First-principles data

We ran r2SCAN, of the electrons alone, at long wavelengths on PbBrF (P4/nmm) and found that its birefringence is 0.200 and its refractive index is 2.217.